| Crystal | Symmetry | Method | Remark | Energy of formation [eV per atom] |
|---|---|---|---|---|
| lead cadmium telluride PbCd4Te5 | Imm2, #44 | HSE | - | -0.50 |
| P8Se11O | P1, #1 | r²SCAN | doubtful: it includes the strain energy of another functional's geometry | -0.18 |